Calculated properties

OH-terminated α-cristobalite SiO₂(101) bearing 4.9 single Si–OH groups per square nanometer, C atom (in C10H18HfNO; bonded to H, 2 C and Hf; one of 5 alike) of the adsorbed product of the step O-Hf(C5H5)(NMe2)2* + iPrOH → O-Hf(C5H5)(NMe2)(OiPr)* + HNMe2 (earlier: HfCp(NMe2)3 binds at O-H and loses NMe2 as HNMe2), surface coverage 0.61 nm⁻² by r2SCAN ΔSCF on r2SCAN+rVV10 geometries (remark: not checked against measurements; the product may have lower forms) -> carbon 1s core-electron binding energy shift (ΔCEBE) relative to C bonded to H, 2 C and Hf in tris(dimethylamino)cyclopentadienyl hafnium vapor 0.28 eV
bare NiSi(010), in the setting Pnma, whose b is the shortest axis, C atom (bonded to 3 H and C; one of 2 alike) of intact adsorbed iPrOH, coverage 0.89 per nm² by RPBE ΔSCF on r2SCAN+rVV10 geometries (remark: not checked against measurements; the thin slab distorts; the surface is metastable, as it has a lower form; the hole is probably overscreened in this small cell) -> core-level C 1s binding-energy shift (relative to C bonded to 3 H and C in gaseous iPrOH, a mean over 2 such atoms, after adding the adsorbate-free surface's work function) -0.54 eV
clean W(110) surface, C atom (bonded to 3 H and N; one of 4 alike) of intact adsorbed SiMe2(NMe2)2, surface coverage 0.88 nm⁻² by PBEsol ΔSCF on r2SCAN+rVV10 geometries (remark: not checked against measurements; at best metastable, as a reacted form is lower) -> vacuum-referenced C 1s binding-energy shift (work function of the adsorbate-free surface added) vs. gas-phase SiMe2(NMe2)2 (C bonded to 3 H and N) -0.25 eV
bare Pt(111), C atom (in C2H5Zn; bonded to 2 H, C and Zn) of the adsorbed product of the step ZnEt2 → ZnEt* + Et*, coverage 0.94 per nm² by r2SCAN ΔSCF on r2SCAN+rVV10 geometries (remark: not checked against measurements; the program warned about the relaxation's electronic state; the product may have lower forms) -> core-level C 1s binding-energy shift (relative to C bonded to 2 H, C and Zn in gaseous ZnEt2, after adding the adsorbate-free surface's work function) -0.99 eV, initial-state part of the C 1s shift (relative to C bonded to 2 H, C and Zn in gaseous ZnEt2, after adding the adsorbate-free surface's work function) 1.26 eV, final-state (screening) part of the C 1s shift (relative to C bonded to 2 H, C and Zn in gaseous ZnEt2, after adding the adsorbate-free surface's work function) -2.25 eV
hydroxylated monoclinic ZrO2(-111), with 4.5 bridging OH per nm², C atom (in C6H18N3Zr; bonded to 3 H and N; one of 6 alike) of the adsorbed product of the step O-H* + Zr(NMe2)4 → O-Zr(NMe2)3* + HNMe2, coverage 0.75 per nm² by r2SCAN ΔSCF on r2SCAN+rVV10 geometries (remark: not checked against measurements; the product may have lower forms) -> ΔE_B C 1s relative to Zr(NMe2)4 in the gas phase, C with 3 H and N neighbours, averaged over 8 atoms -0.79 eV, initial-state part of the C 1s shift (relative to C bonded to 3 H and N in gaseous Zr(NMe2)4, a mean over 8 such atoms) 0.36 eV, final-state (screening) part of the C 1s shift relative to C bonded to 3 H and N in gaseous Zr(NMe2)4, a mean over 8 such atoms -1.15 eV
hydroxylated anatase TiO2(001), with 4.7 terminal OH per nm², C atom (in C11H19O2Ti; bonded to 3 H and O) of the adsorbed product of the step O-Ti(C5Me5)(OMe)2* + H2O → O-Ti(C5Me5)(OH)(OMe)* + MeOH (earlier: Ti(C5Me5)(OMe)3 binds at O-H and loses OMe as MeOH), coverage 0.78 per nm² by HSE06 ΔSCF on r2SCAN+rVV10 geometries (remark: not checked against measurements; the real surface's full reconstruction is left out; the product may have lower forms) -> core-level C 1s binding-energy shift (relative to C bonded to 3 H and O in gaseous Ti(C5Me5)(OMe)3) 0.36 eV
adsorbate-free Si(111) (2×2) surface with adatoms and rest atoms, C atom (in CH3AlCl; bonded to 3 H and Al) of reacted AlMe2Cl (split into CH3AlCl (on Si) and CH3 (on Si)), surface coverage 0.65 nm⁻² by PBEsol ΔSCF on r2SCAN+rVV10 geometries (remark: not checked against measurements; the real surface's full reconstruction is left out; other products may be lower) -> C 1s XPS chemical shift vs. gas-phase Al(CH3)2Cl (its C bonded to 3 H and Al) -1.40 eV
SiO₂ layer on the 4H-SiC(112̄0) surface, C atom (bonded to 4 Si at 1.85 to 1.91 Å; 3.1 Å from the defect's centre; 6.8 Å into the 4H-SiC from the other interface) at Si on C's site (charge +1; spin moment 1 μB; 6.9 Å into the 4H-SiC from the interface) in a stack by HSE06 ΔSCF (remark: atoms' shifts narrowly missed their lab check; one small model of the interface; the mean of any spin-split line) -> C 1s core-level shift relative to the mean binding energy inside defect-free 4H-SiC 0.58 eV
α-aluminum oxide, carbon–calcium complex (C_O–Ca_Al), charge +1, atom: C with 2 O at 1.51 to 1.56 Å, 2 Al at 1.92 to 1.93 Å and 1 Ca at 2.46 Å, part of the defect by HSE06 ΔSCF on r2SCAN geometries (remark: such values missed their lab check) -> C 1s core-level binding energy shift relative to substitutional C on the Al site in charge state +1 -6.21 eV
clean Mo(110) surface, C atom (bonded to H, 2 C and Co, and to Mo of the surface; one of 2 alike) of intact adsorbed CoCp2, surface coverage 0.89 nm⁻² by r2SCAN ΔSCF on r2SCAN+rVV10 geometries (remark: not checked against measurements; partly dissociated, with a bond stretched by over 18%) -> work-function-corrected C 1s binding energy shift vs. C with 4 bonded H neighbours in CH₄ vapour (Φ of the adsorbate-free surface added) -1.95 eV, carbon 1s chemical shift (initial-state part, relative to carbon bonded to 4 H in CH₄ vapour, after adding the work function of the surface without adsorbates) 2.23 eV, final-state (FS) term of the C 1s CLS (ref. C bound to 4 H in CH₄ gas, adsorbate-free surface WF added) -4.18 eV
adsorbate-free hexagonal La₂O₃(0001), C atom (in C3H9Si; bonded to 3 H and Si; one of 3 alike) of reacted SiHMe3 (split into C3H9Si (on O) and H (on La)), surface coverage 0.83 nm⁻² by r2SCAN ΔSCF on r2SCAN+rVV10 geometries (remark: not checked against measurements; other products may be lower; a little less sure, as it converged slowly) -> core-level C 1s binding-energy shift (relative to C bonded to 3 H and Si in gaseous SiHMe3) -1.00 eV, final-state (screening) part of the C 1s shift (relative to C bonded to 3 H and Si in gaseous SiHMe3) -1.19 eV
bare β-Ga₂O₃ (010) surface, C atom (in C4H10AlO; bonded to 3 H and Al) of reacted AlMe2(OiPr) (split into C4H10AlO (on Ga and O) and CH3 (on Ga)), surface coverage 0.73 nm⁻² by r2SCAN ΔSCF on r2SCAN+rVV10 geometries (remark: not checked against measurements; the surface is metastable, as it has a lower form; other products may be lower) -> C 1s core-level shift (CLS) referenced to C coordinated by 3 H and Al in the free Al(CH3)2(OiPr) molecule -0.89 eV, initial-state part of the C 1s shift (relative to C bonded to 3 H and Al in gaseous AlMe2(OiPr)) 0.07 eV, final-state C 1s core-level shift contribution relative to the C bonded to 3 H and Al in free AlMe2(OiPr) molecules -0.96 eV
bare AlN(101̄0) surface, C atom (in C2H6N; bonded to 3 H and N; C-N 1.47 Å) of the adsorbed product of the step Hf(NMe2)4 → Hf(NMe2)3* + NMe2*, surface coverage 1.08 nm⁻² by PBEsol ΔSCF on r2SCAN+rVV10 geometries (remark: not checked against measurements; the product may have lower forms) -> core-level C 1s binding-energy shift relative to C bonded to 3 H and N in gaseous Hf(NMe2)4, a mean over 8 such atoms -0.93 eV
(001) facet of monoclinic-phase HfO₂, fluorinated to 7.6 bridging F per nm², C atom (bonded to 3 H and C; one of 2 alike) of intact adsorbed Ru(EtCp)2, surface coverage 0.95 nm⁻² by HSE06 ΔSCF on r2SCAN+rVV10 geometries (remark: not checked against measurements; one of several forms of this termination; the surface is metastable, as it has a lower form) -> core-level C 1s binding-energy shift (relative to C bonded to 3 H and C in gaseous Ru(EtCp)2) -0.36 eV
hydroxylated MgO(111) surface with 13.1 bridging OH groups per nm², C atom (bonded to 3 H and N; C-N 1.45 Å; one of 6 alike) of intact adsorbed Hf(NMe2)4, surface coverage 1.09 nm⁻² by HSE06 ΔSCF on r2SCAN+rVV10 geometries (remark: not checked against measurements) -> core-level C 1s binding-energy shift relative to C bonded to 3 H and N in gaseous Hf(NMe2)4, a mean over 8 such atoms -1.87 eV
bare Al(111), C atom (bonded to H and 2 C, and to Al of the surface) of intact adsorbed CoCp(CO)2, coverage 0.91 per nm² by RPBE ΔSCF on r2SCAN+rVV10 geometries (remark: not checked against measurements; partly dissociated, with a bond stretched by over 18%) -> core-level C 1s binding-energy shift (relative to C bonded to H, 2 C and Co in gaseous CoCp(CO)2, after adding the adsorbate-free surface's work function) -3.14 eV